First-principles data

With MS2, we obtain for SrPd2P2 (I4/mmm) a density of states within about 0.2 eV of the Fermi level of 0.366 states/eV per atom.
With DFT-PBEsol, we obtain for LuTl₃ (Pm3̄m, No. 221) (in the LuIn₃ lattice) (remark: doubtful) a density of states within about 0.2 eV of the Fermi level of 0.381 states/eV per atom and a mean Fermi velocity of 8.346 10⁵ m/s.